crystal; system; method; remark; result
cubic diamond (carbon); substitutional Nb, +1 charge state, Nb displaced from the lattice site on relaxation, without phonon–carrier scattering; HSE06 (partly with r2SCAN force constants) + T-matrix and Boltzmann transport; "the same calculation in r2SCAN missed its lab check on dopants that give free carriers; rough, as it's largely extrapolated to long waves; from a small supercell, whose images affect the defect strongly"; lattice thermal conductivity at 300 K (1e21 defects/cm³) 137 W/(m K)
free-standing α-Al₂O₃(112̄0) thin film (corundum, R3̄c, 6 cation layers); planes indexed using lattice constants 4.8, 4.8, 13.0 Å, after adsorption of 2 H₂O on each face of the 36 Å² cell; r2SCAN+rVV10; not checked against measurements; "effective coordination number in cation layer 1 (counted from the surface, mean of both faces) 5.3; effective coordination number in cation layer 2 (counted from the surface, mean of both faces) 5.8; effective coordination number in cation layer 3 (counted from the surface, mean of both faces) 5.8"
surface formed by adsorbing HF on bare GaN(101̄0) at an areal density of 6.1 nm⁻²; reaction HF(g) → HF(surface, split or whole), cell area 0.99 nm²; r2SCAN+rVV10; not checked against measurements; "mean reaction energy (from zero up to this coverage) -2.85 eV; mean reaction energy (from 4.1 per nm² up to this coverage) -2.66 eV"
[MoCl₂(OH)₂(H₂O)₂]⁻ anion in water; oct., spin mult. 4; ωB97M-V/SMD//B3LYP-D4 with no outer waters; -; "intrinsic atomic orbital charge on Mo 1.28 e; mean intrinsic atomic orbital charge per Cl ligand -0.67 e; mean intrinsic atomic orbital charge per hydroxide ligand -0.62 e; mean intrinsic atomic orbital charge per water ligand 0.15 e; intrinsic atomic orbital charge on the most positive H 0.435 e; spin population on Mo 2.80"